DD-PBE0 on HSE06 geometries run on zinc-blende GaAs in F-43m, Hf on Ga's site, charge 0, spin 1/2, about D2 symmetry, nucleus: As with 4 Ga at 2.45 to 2.46 Å, 6.2 Å from the atom with the most spin, mean of 4 alike finished: quadrupole coupling constant e²qQ/h of ⁷⁵As = -3.21 MHz, site spin magnetisation (Voronoi-cell integration) = 0.003 electrons